DFT results

PBE run on Sc3In2N5 in Immm (remark: doubtful: it includes the strain energy of another functional's geometry) finished: formation energy = -0.9 eV/atom
PBE+D3(BJ) run on indium monotelluride in R3m finished: formation energy = -0.3 eV/atom; vs experiment: InTe (I4/mcm): formation enthalpy = -17.2 kcal/mol (298 K)
optB88-vdW run on ordered NiGe0.25Si0.75 in Pm (remark: doubtful: it includes the strain energy of another functional's geometry) finished: formation energy = -0.4 eV/atom
LDA run on LaTe6Y in Amm2 (remark: doubtful: it includes the strain energy of another functional's geometry) finished: formation energy = -1.0 eV/atom
LDA run on CCaFKO3 in P-6m2 (remark: doubtful: it includes the strain energy of another functional's geometry) finished: formation energy = -2.7 eV/atom
r2SCAN run on Al2B4N3P3 in Cm (remark: doubtful: it includes the strain energy of another functional's geometry) finished: formation energy = -0.5 eV/atom
PBEsol run on zinc oxide finished: formation energy = -1.5 eV/atom; vs experiment: formation enthalpy = -348.28 kJ/mol (298.15 K)
r2SCAN run on GeO6Si2 in C2 finished: formation energy = -2.6 eV/atom
PBE run on Cl6LaY in P-6 (remark: doubtful: it includes the strain energy of another functional's geometry) finished: formation energy = -2.4 eV/atom
SevenNet-0 (machine-learned potential) run on Al2CoCu in P4/mmm finished: formation energy = -0.4 eV/atom
PET-OMat-S+D3(BJ) (machine-learned potential) run on ordered W0.5Mo0.5S2 in Cm finished: formation energy = -1.0 eV/atom
MACE-MPA-0 (machine-learned potential) run on Ag2Li in P2/m finished: formation energy = -0.2 eV/atom
PBE run on PdSn in Pnma finished: formation energy = -0.5 eV/atom
PBE run on LaCuOSe in P4/nmm finished: formation energy = -2.0 eV/atom
LDA run on ordered MoTe0.5S1.5 in Cm, 2D slab, 1-layer slab (remark: doubtful: it includes the strain energy of another functional's geometry) finished: formation energy = -0.8 eV/atom
PBEsol run on rock salt potassium fluoride finished: formation energy = -2.9 eV/atom; vs experiment: formation enthalpy = -2.916 eV/atom (298 K)